DFT results

formula, space group, case, theory, remark, highest zone-center phonon [cm⁻¹]
C10H6N4O4, Fmmm, at 0.5 GPa, r2SCAN+D3(BJ), without LO-TO splitting, 3217
tetragonal Sr₂RhZnN, P4/mmm, -, WC, without LO-TO splitting, 784
monoclinic NiAu₂, C2/m, -, EAM (force field), without LO-TO splitting, 213
orthorhombic NaAuSe, Cmcm, -, BEEF-vdW, without LO-TO splitting, 216
rhombohedral Ga₄B₃As₇, R3, -, MACE-MPA-0 (machine-learned potential), without LO-TO splitting, 382
tetragonal LaRuCrSi₂, I4̄m2, -, PBEsol, without LO-TO splitting, 385
VCr7, P4/mmm, -, HSE12, without LO-TO splitting, 397
tetragonal FeCo₈, I4/mmm, -, SevenNet-l3i5 (machine-learned potential), without LO-TO splitting, 259